Simulation summary

With r2SCAN+U, we obtain for InVO2 in C2/m (remark: metallic, and in good metals electrons carry most of the heat) a ratio of bulk to shear moduli (K/G) of 2.13, a longitudinal sound velocity of 5.98 km s⁻¹, a sound velocity vT (shear mode) of 3.21 km s⁻¹, a mean sound velocity vm of 3.59 km s⁻¹, a TD of 454 K and a minimum lattice thermal conductivity of 1.2 W/m·K.